monoclinic hafnium oxide (space group No. 14), strontium–fluorine complex (Sr_Hf–F_i), charge -3, atom: O with 3 Hf at 1.97 to 2.85 Å, 1 O at 2.39 Å, 1 F at 2.41 Å and 1 Sr at 2.41 Å, 2.4 Å from the defect | DFT (r2SCAN) | ground-state partial charge on oxygen from Bader analysis -1.28 e | shift in the QTAIM atomic charge of O from its value in the defect-free crystal 0.01 e
α-cristobalite SiO2(101) with 4.9 single silanols per nm², surface O atom (bonded to Si, and to Mn of the adsorbate; accepting an H bond from O; 0.4 Å below the adsorbate-free surface's top heavy atom) beside the adsorbed product of the step O-H* + Mn(EtCp)2 → O-Mn(EtCp)* + EtCpH, coverage 0.61 per nm² | r²SCAN on r²SCAN+rVV10 geometries (remark: the product may have lower forms) | initial-state Bader charge of O (no core hole) -1.52 e | q_Bader(O) with the core hole (hole charge included) -0.87 e